Task: estimate the HSE06 result for HfSe2 [Pca21].
Answer: enthalpy of formation -1.34 eV per atom